Simulation summary

HSE06 on r2SCAN geometries predicts that the inversion domain boundary of the type IDB* on (10-10) in ZnO (space group P63mc) (under 2% tensile biaxial strain in the plane) (remark: not checked against measurements) has a fault energy per unit area of 106 mJ/m².
PBEsol on r2SCAN+rVV10 geometries gives a T-phase (P42/nmc) ZrO2 (112) film with 8 layers of metal ions and vacuum on both sides (reference cell for hkl: 3.6 × 3.6 × 5.2 Å, adsorbate loading per face: 2 H2O per 37 Å²) (remark: the same calculation in r2SCAN+rVV10 missed its lab check; it may have no barrier to the lower form; only metastable) a surface energy γ (mean of both faces, relative to the crystal and free H2O at 0 K) of 0.12 J m⁻² and a ΔE_ads per H2O vs. the bare slab (exothermic if negative) of -1.697 eV.
DFT (r2SCAN) gives the Rh adatom on the mixed Al/Rh-terminated RhAl(110) surface (CsCl structure) (bulk-terminated surface) (remark: this method missed its lab check on pure metals' adatoms; uses lower magnetic states in which it wasn't relaxed) a migration energy along [001] of 0.84 eV, a ΔE_f + ΔE_m for diffusive transport along [001], stoichiometric crystal at 300 °C of 2.89 eV, a migration energy barrier transverse to [001] of 0.84 eV and a sum of formation and migration energies for diffusion across [001], stoichiometric composition at 300 °C of 2.89 eV.
r2SCAN with HSE06 band edges predicts that Br on O's site in B-Ta2O5 (space group C2/c) (on the 4e site with 2 Ta neighbours at a mean 1.91 Å, with the pure elements as reservoirs) (remark: not checked against measurements) has a ΔH_f (E_F = E_VBM + E_g/2) of 3.37 eV and an equilibrium charge state for a mid-gap Fermi level of 1 e.
PBEsol ΔSCF on r2SCAN+rVV10 geometries gives a C atom (bonded to H and 2 C, and to 2 W of the surface) of intact adsorbed Ru(EtCp)2 on clean W(110) surface (0.88 nm⁻² coverage) (remark: its lab check passed, but had no case like this; partly dissociated, with a bond stretched by over 18%) a C 1s BE (vs. E_F, one-point calibration to experiment) of 284.92 eV.
scalar-relativistic ωB97M-V gives a neutral Kr atom interacting with a neutral Xe atom in vacuum (vs. E_cm, classical scattering on the repulsive part of V(r), lowest state found) (remark: the same calculation in r2SCAN missed its lab check on noble gases' repulsion below 80 eV) an elastic momentum-transfer cross section Q_m at 100 eV of 6.05 Å², an elastic momentum-transfer cross section Q_m at 300 eV of 3.54 Å², an elastic momentum-transfer cross section Q_m at 1000 eV of 1.87 Å² and an elastic momentum-transfer cross section Q_m at 3000 eV of 0.973 Å².
DFT (r2SCAN) predicts that the MnP-type NiSi (111) twin boundary with Cl in place of Ni (GB solute coverage = 2.63 atoms nm⁻²) has a min. Cl-Si interatomic distance, d_min of 2.31 angstrom, a min. Cl-Ni interatomic distance, d_min of 2.32 angstrom, a net atomic charge of the Cl solute from Bader analysis of -0.83 e and a solute-induced expansion normal to the boundary (relative to the clean boundary) of 0.38 angstrom.
RPBE + defect scattering theory predicts that C on Si's site in Zr2Si (space group I4/mcm) (remark: not checked against measurements) has a direction-averaged residual resistivity per atomic percent in the dilute limit of 7.57 μΩ cm per at.%.
CCSD(T)//ωB97X-D3(BJ) predicts that the gas-phase dissociative ionization e⁻ + BEtCl2 → BEtCl + Cl⁺ + 2 e⁻ (remark: not checked against measurements) has a thermochemical threshold E_th(0 K) of 18.10 eV.
RPBE at r2SCAN's lattice predicts that the (F_C + V_C) complex in 4H-SiC (space group P6_3mc) (4H polytype, charge -1, C1 symmetry, atom: the defect's F, with 1 Si as neighbours) has an Einstein wavenumber ν̃_E in the stiffest direction with the remaining atoms held fixed of 607 1/cm.
RPBE//rev-vdW-DF2 gives the reaction Ru(CH3)Cp(CO)2(g) + 14 O3(g) → Ru(s) + 8 CO2(g) + 4 H2(g) + 14 O2(g) (remark: this method missed its lab check, putting depositions too far uphill) a ZPE-uncorrected reaction energy (electronic energies only) of -48.86 eV, a ΔG_rxn (200 °C, each gas at 1 bar) of -56.19 eV, a ΔG_rxn (300 °C, each gas at 1 bar) of -57.63 eV and a ΔG_rxn (400 °C, each gas at 1 bar) of -59.05 eV.
ωB97M-V/SMD//B3LYP-D4 gives H3PO4-promoted Si–N hydrolysis of the silicon nitride model cluster Si(NHSiH3)2(OH)-NHSiH3 in water (microsolvated by 3 extra waters, 1 mol/L etchant, associative route) (remark: this method missed its lab check; ωB97M-V's Si-N barriers are far below those from measured etch rates) a gas-phase electronic energy component of the Gibbs free energy of activation at 25 °C of 5.3 kJ mol⁻¹, an implicit solvation term in ΔG‡ (25 °C) of -42.2 kJ mol⁻¹, a zero-point correction to the Gibbs free energy barrier at 25 °C of 25.9 kJ mol⁻¹, a thermal enthalpy component of the free energy barrier at 25 °C of -5.2 kJ mol⁻¹ and a −TΔS‡ at 25 °C of 70.3 kJ mol⁻¹.
ωB97M-V/SMD//B3LYP-D4 with no outer waters predicts that [TiO(C4H6O6)(H2O)4]²⁺(aq) (distorted octahedral, singlet, ligand bound by 1 carboxyl O, protonated at alcohol O ×2 and carboxyl O ×2; ligand, in any protonation state: L-tartrate) has an ε_HOMO of -10.805 eV, an E(LUMO) (may correspond to a diffuse state) of -0.037 eV, a solvation energy ΔE_solv in implicit solvent of -944.0 kJ mol⁻¹ and a dipole moment (origin at the center of mass) of 10.29 D.
HSE06 ΔSCF on r2SCAN geometries gives an O atom (neighbours In at 2.04 Å (which has 6 O), In at 2.05 Å (5 O), In at 2.09 Å (5 O); 2.89 Å from the defect) at an O vacancy holding one H (charge +1; as H on metal; the missing O was bonded to 4 In; nearest metals In at 1.8 Å, In at 2.6 Å, In at 2.6 Å, In at 3.6 Å and In at 3.6 Å) in non-crystalline In2O3 (remark: not checked against measurements; a learned potential made the glass; includes a lasting rearrangement of the glass; without the cell's charged background, about 0.2 eV higher per unit of positive charge) a XPS chemical shift ΔE_b of the O 1s level relative to its mean in the defect-free film of -0.40 eV.
one-shot HSE06 on r2SCAN+rVV10 orbitals and geometries gives a free-standing (011) film of 4 cation layers cut from polar orthorhombic (Pca21) HfO2 (polar axis c, 1×2 cell, with 1 × (O²⁻ added on the positive face and O²⁻ taken off on the negative face) per 74 Å² cell, faces named by its polarization as cut) (remark: not checked against measurements) a bulk energy difference ΔE, parent phase minus monoclinic (P21/c) phase of 71.9 meV per cation.
DFT (r2SCAN) gives Mg and Zr co-doped wurtzite AlN (8.33% and 8.33% of cation sites, respectively) ((0001) film, in-plane biaxial strain +1%, a single quasi-random Al40Mg4Zr4N48 configuration) (remark: not checked against measurements) a static dielectric constant perpendicular to c at fixed strain of 8.78 and a static dielectric constant along c at fixed strain of 11.52.
hybrid DFT (HSE06) predicts that H on the O site of o-Hf0.5Zr0.5O2 sandwiched between TiN(111) electrodes having 5.6 more O per nm² (6.3×10¹³ defects/cm² in orthorhombic Hf0.5Zr0.5O2, on sites bonded to 2 Hf and 1 Zr, 8.0 Å from the electrode's outermost atomic layer at interface 1) (remark: one site in one model; the defect moves or rebonds away from this site; includes another atom's leaving its site; includes a false magnetism of the electrode; far spins add noise; not checked against measurements) has a defect formation energy at the electrode Fermi level, referenced to H2 and O2 molecules of 4.96 eV.
RPBE gives Br* on clean Ir(111) (adsorbate density 0.98 nm^-2) a shortest Br(adsorbate)-Ir(surface) bond length of 2.64 angstrom.
r2SCAN+rVV10 on rev-vdW-DF2 geometries gives an ordered monolayer of the carboxylic acid C13H10O2 (R-COOH → RCOO* + ½ H2, R = biphenyl-4-yl) on bare Cu(111) surface (remark: not checked against measurements; a small difference, which magnifies errors) a differential reaction energy per molecule from 3.64 to 4.55 molecules/nm² (negative = favorable) of -1.8 eV and a differential reaction energy per molecule from 4.55 to 5.21 molecules/nm² (negative = favorable) of -0.8 eV.
PBE0-D3(BJ)//ωB97X-D3(BJ) gives the gas-phase dissociative electron attachment e⁻ + iPr → C3H6 + H⁻ (parent molecule: isopropyl radical) (remark: not checked against measurements) a thermochemical threshold E_th(0 K) of 1.08 eV.
RPBE ΔSCF on r2SCAN+rVV10 geometries gives a surface Al atom (bonded to 6 Al, and to Cl of the adsorbate; 0.4 Å above the adsorbate-free surface's top heavy atom) beside reacted HCl (split into Cl (on Al) and H (on Al)) on clean Al(111) surface (0.91 nm⁻² coverage) (remark: its lab check passed, but had no case like this; other products may be lower) an Al 2p3/2 BE (vs. E_F, one-point calibration to experiment) of 73.01 eV and an Al 2p3/2 BE shift from the substrate signal of 0.36 eV.
transition-state theory on ωB97M(2)//PBE0-D3(BJ) gives the gas-phase reaction BiH2(tBu) → BiH + isobutane (remark: not checked against measurements; the products need a change of spin) a log10 of the HPL rate constant k∞ in s⁻¹ at 200 °C of -2.9, a log10 of the HPL rate constant k∞ in s⁻¹ at 300 °C of 0.0 and a log10 of the HPL rate constant k∞ in s⁻¹ at 400 °C of 2.0.
ωB97X-D3(BJ) predicts that gaseous OSiMe3⁺ (singlet, rearranged, cation of: trimethylsiloxyl radical) has a Hirshfeld charge on Si of 0.74 e and a Hirshfeld charge on O of -0.22 e.
HSE06 on r2SCAN geometries predicts that an O atom (bonded to 2 In and 1 Ga; to 3 In and 1 Ga without the defect; 3.33 Å from the defect) at interstitial H (charge +1; as a hydroxyl; nearest metals Zn at 2.2 Å, Zn at 2.3 Å, In at 2.7 Å, In at 2.7 Å and In at 2.8 Å) in amorphous In-Ga-Zn oxide (In:Ga:Zn = 4:1:1) (remark: such values missed their lab check; a learned potential made the glass; includes a lasting rearrangement of the glass) has a ¹⁷O quadrupolar coupling constant C_Q of -3.73 MHz.